crystal & case & theory & remark & base-10 logarithm of the reaction probability per incident gas molecule at 300 °C, if not blocked by the layer \\
\hline
(CH₃)₂NNH₂(a) → N(CH₃)₂(a) + NH₂(a) on Ru(0001) precovered with 2.9 × 10¹⁴ PF₃/cm² & in-plane cell area 1.02 nm² & harmonic transition-state theory on optB88-vdW//rev-vdW-DF2 & the same calculation in rev-vdW-DF2 missed its lab check on clean surfaces' barriers; any barrier to entering the layer is left out; may be too fast, as any rise to the separated fragments isn't counted & 0.0 \\